r²SCAN gives orthorhombic Lu₂CrFeSi₄ (Amm2) an enthalpy of formation of -0.53 eV/atom.
r²SCAN gives Ni6Al7 (R-3m) a ρ of 5.57 g/cm^3, an E_hull (compound itself excluded from the hull) of 12 meV per atom, a cohesion energy of 4.73 eV/atom and a DOS at the Fermi level of 0.30 per eV per atom.
r²SCAN+U gives rhombohedral Co₃TeO₆ (tricobalt tellurate) (R3) (remark: the magnetic order is undecided) a total magnetic moment per atom of 0.00 μB per atom.
r²SCAN+U gives triclinic Co₃Sb₂O₆ (P1̄) a volume of 16.4 Å^3/atom.
r²SCAN gives tetragonal ScAlC (P4/nmm) a volume of 14.2 Å^3/atom.
r²SCAN gives rhombohedral La₄Zr₃O₁₂ (R3) a ρ of 6.19 g/cm^3 and a cohesion energy of 7.19 eV/atom.
HSE gives monoclinic LiLaP₂ (P2₁/m) a theoretical band gap of 0.00 eV.
r²SCAN+rVV10 predicts that tetragonal Tl₂Ag₂TiS₄ (I4̄2m) has a ρ of 5.20 g/cm^3, an E_hull (compound itself excluded from the hull) of 61 meV per atom and a cohesion energy of 3.80 eV/atom.
r²SCAN0 gives tetragonal CsBaCl₃ (I4/mcm) a total magnetic moment per atom of 0.00 μB per atom.
GGA-PBE predicts that delafossite KErSe₂ has a ρ of 5.22 g/cm^3 and an E_hull (compound itself excluded from the hull) of -165 meV per atom.
r²SCAN+rVV10 gives tetragonal CuZn₂AlSe₄ (I4̄) an enthalpy of formation of -0.78 eV/atom.
GGA-PBE gives rhombohedral GdTiC₂ (R3̄m) a max. atomic moment of 6.84 μ_B, a magnetization of 0.00 T, an abs(P(EF)) of 0.0 % and an energy by which FM order is favored over the best competing order of -2 meV per magnetic atom.
GGA-PBE gives tetragonal Mg₃Au₂In₃Ga (I4mm) a modulus of elasticity in shear of 15 GPa and an E of 40 GPa.
r²SCAN gives cubic HfFe₃Co₈Al₄ (Pm3̄m) a max. atomic moment of 2.97 μ_B, a magnetization of 0.98 T, an abs(P(EF)) of 100 % and an energy by which FM order is favored over the best competing order of 135 meV per magnetic atom.
r²SCAN gives hexagonal Ba₂FeReO₆ (P6̄m2) an enthalpy of formation of -2.34 eV/atom.
PBEsol+DMFT at 600 K, paramagnetic predicts that cubic Ba₂BiFeO₆ (Fm3̄m) (double counting: following, kelvin: 600) has a gap in the paramagnetic DMFT spectral function of 0.4 eV, a maximum single-axis long-lived local moment of the paramagnetic phase from DMFT of 4.6 μ_B and a maximum DMFT instantaneous local moment √⟨m_z²⟩ of 4.61 μ_B.
r²SCAN predicts that monoclinic CsCr₅Se₈ (C2/m) has a conduction band edge spin splitting of 0.79 eV.
r²SCAN gives orthorhombic YCd₂ (Cmmm) an enthalpy of formation of -0.28 eV/atom.
r²SCAN predicts that tetragonal LiMn₂SbTe (P4mm) has a max. atomic moment of 4.11 μ_B, a magnetization of 0.00 T and an energy by which FM order is favored over the best competing order of -349 meV per magnetic atom.
HSE gives tetragonal Rb₂NbCl₆ (I4/mmm) a theoretical smallest direct gap of 1.68 eV.
PBEsol, harmonic gives orthorhombic RbCoO₂ (Cmcm) a lowest zone-centre optic phonon wavenumber calculated with PBEsol (negative when imaginary) of 69 cm-1, a highest zone-centre vibrational frequency in PBEsol neglecting LO–TO splitting of 661 cm-1, a lowest phonon frequency at cell-doubling q-points (PBEsol, negative if imaginary) of 36 cm-1, a most negative phonon frequency (PBEsol, 0 if no imaginary modes) of 0 cm-1, a maximum phonon frequency (PBEsol) of 697 cm-1 and a mean vibrational frequency calculated with the PBEsol functional of 286 cm-1.
r²SCAN+rVV10 predicts that rhombohedral LuCl₃ (lutetium chloride) (R3̄c) has a ρ of 4.47 g/cm^3, an E_hull (compound itself excluded from the hull) of 12 meV per atom and a cohesion energy of 4.71 eV/atom. Experiment gives LuCl3 (C2/m) a density of 4 g/cm³.
r²SCAN gives orthorhombic Na₄PdPtO₄ (Pmmm) a volume of 13.5 Å^3/atom.
r²SCAN gives cubic perovskite RbHgF₃ a theoretical band gap of 1.13 eV.
r²SCAN predicts that FeNiPdPt (Pmmm) has a total magnetic moment per atom of 1.26 μB per atom.
r²SCAN+D4 predicts that monoclinic C₃H₃PN₂ (Cm) has a ρ of 1.34 g/cm^3 and an E_hull (compound itself excluded from the hull) of 506 meV per atom.
r²SCAN+rVV10 predicts that rhombohedral KGdTe₂ (R3̄m) has a ρ of 5.28 g/cm^3, an E_hull (compound itself excluded from the hull) of -157 meV per atom and a cohesion energy of 4.19 eV/atom.
r²SCAN+U gives monoclinic CoMo₄O₆(OH)₂ (C2) a volume of 11.4 Å^3/atom.
r²SCAN+rVV10 gives triclinic Na₂PdBr₅ (P1̄) an enthalpy of formation of -1.05 eV/atom.
PBEsol, fully quasi-harmonic gives hexagonal Ta₂CAs (P6₃/mmc) an average linear CTE at 300 K from full quasi-harmonic PBEsol calculations of 5.9 ppm/°C.
r²SCAN+rVV10 predicts that CsSbTeO6 (Imma) has a bulk modulus B of 135 GPa.
r²SCAN+U gives MnF3 (C2/m) a max. atomic moment of 3.27 μ_B, a magnetization of 0.00 T and an energy by which FM order is favored over the best competing order of -7 meV per magnetic atom. Experimentally, MnF3 (monoclinic, C2/c) has an ordered moment of 4 μB (for Mn, 4.2 K).